DFT results

| compound | symmetry | case | functional | remark | result |
|---|---|---|---|---|---|
| disilicon dinitride oxide | Cmc2_1, #36 | - | DFT-PBEsol | - | average electron effective mass 0.60 m_e |
| WMo2 | Fmmm | - | DFT-PBEsol | - | formation energy 0.00 eV/atom |
| CoPd | P-3m1, #164 | 2 + 2 superlattice | DFT-PBEsol | - | crystallographic density Dx 10.82 g/cm3; mean NN distance 2.490 Å; a-axis length 2.642 Å; length of lattice vector c 8.400 Å; average distance between Co and its 12 nearest neighbours 2.566 Å; average distance between Pd and its 12 nearest neighbours 2.673 Å |
| Cd4SSe2Te | Pmmm, #47 | - | DFT-PBEsol | - | volume per atom 22.9 Å³ per atom |
| In3NPSb | P3m1, #156 | - | DFT-PBEsol | - | volume per atom 24.9 Å³ per atom |
| TiWAl2Co2 | Imm2, #44 | 1 + 1 superlattice | DFT-PBE | - | density of states within about 0.4 eV of the Fermi energy 1.168 states/eV per atom |
| chromium diselenide | - | two-dimensional crystal, two layers, parallel, Se over Cr | rVV10 | - | total magnetic moment per atom 0.71 μ_B/atom |
| InGaS2 | - | sheet | PBE+D3(BJ) | doubtful | IP 6.20 eV |
| Mg2Co2N | P4/mmm, #123 | - | rSCAN | not the ground state | density of states within about 0.4 eV of the Fermi energy 0.430 states/eV per atom; spin polarisation near the Fermi level -31.45 %; highest spin magnetic moment among all atomic sites 1.858 μ_B |
| CoCuAs2P2 | P1, #1 | 4 + 4 superlattice | MACE-MPA-0 (machine-learned potential) | doubtful: it relaxed to a cell whose proportions differ from the given one's by over 8% | Hill-averaged shear modulus GH 32.55 GPa; Young's modulus (Voigt–Reuss–Hill average) 87.24 GPa |
| Zn2PI | - | two-dimensional crystal, two layers, turned 180°, I over P | GLLB-SC | - | calculated energy gap 1.67 eV |
| MnNiAs | Pmm2, #25 | - | DFT-PBE | - | total magnetic moment per atom 0.73 μ_B/atom |
| BaSrTiRuO6 | P4mm, #99 | 1 + 1 superlattice | TPSS | - | spin polarisation near the Fermi level 4.86 % |
| MgZnSe2 | Pmc21 | 1 + 1 superlattice | PET-OMat-S (machine-learned potential) | - | Hill-averaged shear modulus GH 20.12 GPa; Young's modulus (Voigt–Reuss–Hill average) 53.15 GPa; Poisson's ratio (Hill) 0.321; vL (polycrystal) 4.334 km s⁻¹; aggregate shear-wave velocity VS 2.225 km s⁻¹; ΘD (elastic) 252.8 K |
| MoGeSi | Cmcm, #63 | - | DFT-PBEsol | - | density of states within about 0.4 eV of the Fermi energy 0.163 states/eV per atom |
| TaVC | P3m1, #156 | - | SevenNet-0 (machine-learned potential) | - | c44 63.78 GPa; highest Γ-point phonon frequency of the simulation cell 542.4 1/cm; Poisson's ratio (Hill) 0.327; vL (polycrystal) 5.381 km s⁻¹; aggregate shear-wave velocity VS 2.726 km s⁻¹; ΘD (elastic) 388.4 K |
| AlGaNAs | Pmm2, #25 | - | DFT-PBE | - | density of states within about 0.4 eV of the Fermi energy 0.149 states/eV per atom |
| Cd2Zn2TeSe2S | R3m, #160 | 1 + 1 superlattice | DFT-PBEsol | - | calculated energy gap 0.31 eV |
| H2CaCdO2Cl2 | P3m1, #156 | 2 + 2 superlattice | r²SCAN+D3(BJ) | doubtful | directionally averaged hole effective mass (harmonic mean) 2.545 m_e |
| CdZn3Se2Te2 | P3m1 | - | DFT-r2SCAN | - | formation energy -0.63 eV/atom |
| NbSe2 | - | sheet, two layers, turned 180°, Se over a hollow | PBE+D3(BJ) | - | a-axis length 3.422 Å; mean NN distance 2.592 Å; thickness between the outermost atoms 9.494 Å; distance between the centres of the two layers 6.119 Å |
| TiNbRu4Al2 | P4/mmm, #123 | 1 + 1 superlattice | SevenNet-0 (machine-learned potential) | - | formation energy -0.71 eV/atom |
| ZrTiBr2 | - | two-dimensional crystal, two layers, parallel, Br over Br | DFT (LDA) | doubtful | E_vac − EF 4.41 eV |
| Ge2SbBiSe5 | - | two-dimensional crystal | DFT-HSE06 | doubtful | IP 5.62 eV |
| HgGeSe2 | - | two-dimensional crystal | DFT-HSE06 | - | calculated energy gap 0.58 eV |
| NaCuIn2I8 | P3m1, #156 | 2 + 2 superlattice | PBE+D3(BJ) | - | total magnetic moment per atom 0.02 μ_B/atom |
| Ti2NbVCr2N6 | P-3m1 | 2 + 2 superlattice | DFT (LDA) | - | volume per atom 8.9 Å³ per atom |
| ScInN2 | P3m1, #156 | 1 + 1 superlattice | PET-OMAD-S (machine-learned potential) | - | volume per atom 14.8 Å³ per atom |
| indium monotelluride | - | two-dimensional crystal | PBE+D3(BJ) | - | IP 5.46 eV |
| CuAl2S4 | - | sheet | PBE+D3(BJ) | doubtful | E_vac − EF 6.59 eV |
| SnSSe | - | two-dimensional crystal, two layers, turned 180°, S over Se | optB86b-vdW | doubtful | electron affinity χ 5.29 eV |
| Sr2SeSO6 | Pm, #6 | 1 + 1 superlattice | MACE-MPA-0 (machine-learned potential) | - | formation energy -2.19 eV/atom |